Calculated properties

crystal	space group	case	theory	remark	surface formation energy [J/m^2]
SrThO3	R3c	(01-12) surface	DFT-r2SCAN	may be polar	1.01